Crystal  Symmetry  Functional  Calculated E_gap [eV]
Ba2 O6 Sn1 Ti1  No. 38  GLLB-SC  4.34